First-principles data

Within HSE06 hybrid DFT, GaAgBaGe₂ [I-4m2] is found to have a calculated E_gap of 0.0 eV.
Within HSE03, the (001) surface of RbTiSe2 [C2/c] (5.5 Å film) is found to have a calculated E_gap of 1.5 eV.
ordered Mg₀.₂₅Cd₀.₇₅S₀.₇₅Se₀.₂₅ [Cm] was studied in MS1, where its calculated E_gap equals 1.7 eV.
SnPbK₂GeSe₄ [Cm] was studied in HSE06 hybrid DFT, where its calculated E_gap equals 1.2 eV.
Within HSE12, the (11-20) surface plane of Cd₃BeS₂Te₂ [R3m] (6.3 Å thick) is found to have a calculated E_gap of 2.8 eV.
The (110) surface of Ta8Ru [I4/mmm] (6.9 Å film) was studied in DFT (PBEsol), where its calculated E_gap equals 0.0 eV.
The (110) surface plane of Zn₂Fe [I4/mmm] (3.6 Å thick) was studied in DFT (PBEsol), where its calculated E_gap equals 0.0 eV.
Within r2SCAN+rVV10, the (10-10) surface of ScAl2 [P63/mmc] (4.6 Å film) is found to have a calculated E_gap of 0.0 eV. In the lab, bulk ScAl2 (C15 (Cu2Mg type), Fd-3m) shows a band gap of 0 eV (a metal, no gap).
The (0001) surface plane of Rh [R-3m] (4.4 Å thick) was studied in HSE06 hybrid DFT, where its calculated E_gap equals 0.0 eV. Experimentally, bulk Rh (phase not stated) has a band gap of 0 eV (a metal, no gap).
Within HSE12s, ordered Hg₀.₅Zn₀.₅S [Pna2₁] is found to have a calculated E_gap of 1.8 eV.
AgGa2AsS2 [F222] was studied in r2SCAN meta-GGA, where its calculated E_gap equals 0.6 eV.
The (010) surface plane of Ca₂SrTe₃ [Immm] (16.1 Å thick) was studied in HSE06 hybrid DFT, where its calculated E_gap equals 2.5 eV.